Calculated properties

Mg3Zr2TaZn3Sn3 (P-1, no. 2), P-1 ordering, 67% unlike pairs / PET-OMAD-S (machine-learned potential) / average volume per atom: 18.6 Å^3/atom
Pt2AuSn4 (R-3m, no. 166), (0001) in-plane biaxial strain of +2% / r2SCAN / strain perpendicular to the (0001) plane: -1.230 %
TaNbPd6 (P-6m2) / HSEsol+SOC / DOS within ~0.2 eV of E_F: 0.384 states/eV per atom
Pt5Zn3 (Cmmm), -1% uniaxial strain along [001] / r2SCAN / average volume per atom: 14.5 Å^3/atom
Ir3Ag2Cu2 (I4mm, no. 107) / TPSS / DOS within ~0.2 eV of E_F: 0.709 states/eV per atom
HfPtCuIn (F-43m, no. 216) / LDA / DOS within ~0.2 eV of E_F: 0.350 states/eV per atom / mean Fermi velocity ⟨v_F⟩: 4.760 10⁵ m/s
Ba2Sr2Zn (I4/mmm, no. 139), uniaxial strain ∥ [100]: +0.75% / r2SCAN / DOS within ~0.2 eV of E_F: 1.175 states/eV per atom / E_strained − E_unstrained: 0.208 meV atom⁻¹ / σ_uniaxial (tensile > 0): 0.170 GPa
ScBiS3 (R3c, no. 161) / PET-OMAD-S (machine-learned potential) (remark: without LO-TO splitting) / highest optical phonon frequency at Γ: 331 1/cm
BaTl2Se2O8 (R-3m), +5.4% shear strain between [0001] and [11-20] / DD-r2SCANH / theoretical energy gap: 6.82 eV
VTaS4 (P2/c, no. 13) / v2-sregTM / DOS within ~0.4 eV of E_F: 0.648 states/eV per atom
half-Heusler TiPtGe (F-43m, no. 216), shear strain of +3.6% between the [001] and [110] directions / r2SCAN / orientationally averaged effective hole mass (harmonic average): 0.606 m_0 / E_strained − E_unstrained: 6.279 meV atom⁻¹ / σ_shear: 3.182 GPa
LuNiSi (I4_1md, no. 109) / MACE-MPA-0 (machine-learned potential) / average volume per atom: 17.3 Å^3/atom
BaSrCo4P8 (P4/mmm), +2% biaxial strain in the (001) plane / r2SCAN / theoretical energy gap: 0.00 eV
NaO2Cl (Cmcm) / PBEsol / incompressibility: 22 GPa
Ge2SeTe (Cm) / rev-vdW-DF2 / average volume per atom: 25.9 Å^3/atom
La3Mg4Lu (P4/mmm, no. 123) / HSE06 / DOS within ~0.2 eV of E_F: 0.924 states/eV per atom
Ca2NiCd3Ga4 (P-4m2, no. 115), fixed Ca2NiAu3Ga4 cell / r2SCAN+rVV10 (remark: doubtful) / DOS within ~0.2 eV of E_F: 0.468 states/eV per atom
double perovskite barium erbium niobate / PBEsol / theoretical energy gap: 0.00 eV
Rb2Ag2SnSe4 (C222) / AK13 / orientationally averaged effective hole mass (harmonic average): 1.175 m_0 / median energy of optical excitations: 6.501 eV
Ni9ZnBi2 (P4/mmm, no. 123), fixed Ni9ZnSb2 cell / HSE06 / DOS within ~0.4 eV of E_F: 0.276 states/eV per atom / spin polarisation in the vicinity of the Fermi level: 13.82 % / maximum atom-resolved spin moment: 0.919 μB
Cs2AgBr7 (I4/mmm, no. 139) / HSE06 / theoretical energy gap: 1.37 eV
Rb2K2ZnP2 (R-3m), +3.6% uniaxial strain along [1-100] / HSE06 / lattice constant c: 26.02 Å / mass density: 2.383 g/cm^3 / mean nearest-neighbor separation: 2.860 Å / minimum first-shell distance around Zn: 2.216 Å / distance from zinc to the furthest atom in its first coordination sphere: 2.216 Å / mean strain normal to the load axis: -0.786 %
InGa7Te3Se5 (P3m1) / HSE06+D3 / a-axis lattice constant: 3.908 Å / lattice constant c: 33.56 Å / mass density: 5.165 g/cm^3 / mean nearest-neighbor separation: 2.521 Å / minimum first-shell distance around Se: 2.503 Å / distance from selenium to the furthest atom in its first coordination sphere: 2.508 Å
ordered In0.5Ga0.5Sb (P3m1, no. 156) / LDA / average volume per atom: 30.4 Å^3/atom
Co3Ni3Ru2 (Pmmm) / PET-OMat-S (machine-learned potential) / average volume per atom: 11.6 Å^3/atom
ordered In0.75Ga0.25P0.75As0.25 (Cm, no. 8) / PBEsol / formation energy: -0.22 eV atom⁻¹
Zn3Se2Te (I-4m2, no. 119), uniaxial strain ∥ [100]: +3% / WC+SOC / orientationally averaged effective hole mass (harmonic average): 0.141 m_0
ferroelectric LiNbO3 (R3c), +6.75% shear strain between [0001] and [11-20] / r2SCAN / E_strained − E_unstrained: 9.662 meV atom⁻¹ / σ_shear: 4.539 GPa
Hf3Zr3CoBi2 (P-62m, no. 189) / r2SCAN / average volume per atom: 21.6 Å^3/atom
FePt6Ag (P4/mmm, no. 123) / PBEsol+DMFT / largest screened d-shell local moment in the paramagnetic phase: 2.893 μB / instantaneous d-shell moment (maximum over sites): 3.040 μB
Ge3AsO4F3 (R3, no. 146), at a pressure of 8 GPa / GLLB-SC / theoretical smallest valence-to-conduction band gap at the same k-point: 5.181 eV
SrEuPd2As2 (Imm2, no. 44) / HSE06 / magnetic moment per atom: 1.14 μ_B/atom